With r²SCAN, we obtain for Pt6RhFe [P4/mmm, No. 123] an unsigned on-site spin magnetic moment (Fe, w/ SOC) of 3.52 μB, an unsigned on-site spin magnetic moment (Rh, w/ SOC) of 0.66 μB, an unsigned on-site spin magnetic moment (Pt, w/ SOC) of 0.36 μB and a net spin moment with SOC of 6.14 μB per formula unit.
Calculations on UKCs2F8 [I-4m2, No. 119] with r²SCAN+U yield an unsigned on-site spin magnetic moment (U, w/ SOC) of 0.77 μB and a net spin moment with SOC of 0.90 μB per formula unit.